Within r2SCAN, KBaHg<sub>6</sub> (P-6m2) is found to have a V/N of 30.0 Å3/atom.
Within PBEsol, LaSnBi (Cmcm) is found to have a V/N of 30.0 Å3/atom.
Ni<sub>2</sub>PtSi (I4/mcm) was studied in r2SCAN, where its V/N equals 11.9 Å3/atom.
MnNi<sub>7</sub>As<sub>2</sub> (I4/mmm) was studied in r2SCAN, where its V/N equals 12.4 Å3/atom.
CdBeS<sub>2</sub> (I-42d) was studied in r2SCAN, where its V/N equals 19.0 Å3/atom.
Within r2SCAN, EuRuSi2 (P21/m) is found to have a V/N of 18.5 Å3/atom.
ordered Hf<sub>0.4</sub>Zr<sub>0.4</sub>Ti<sub>0.2</sub> (Cmcm) was studied in r2SCAN, where its V/N equals 21.9 Å3/atom.
TiCo4Ga3 (I4/mmm) was studied in r2SCAN, where its V/N equals 12.0 Å3/atom.